| crystal | case | method | remark | Hf 4f7/2 binding energy shift relative to the substrate peak [eV] |
|---|---|---|---|---|
| (-111)-oriented monoclinic HfO2 after surface hydroxylation (2.3 × 10¹⁴ terminal and 2.3 × 10¹⁴ bridging OH groups/cm²) | Hf atom (in C8H20HfN2; bonded to 2 N, and to 4 O of the surface) of the adsorbed product of the step O-H* + O-Hf(NEt2)3* → (O)2Hf(NEt2)2* + HNEt2 (earlier: Hf(NEt2)4 binds at O-H and loses NEt2 as HNEt2), adsorbate coverage of 0.76 per nm² | PBEsol ΔSCF on r²SCAN+rVV10 geometries | its lab check passed, but had no case like this; the product may have lower forms; less sure for a transition metal in a compound | -0.92 |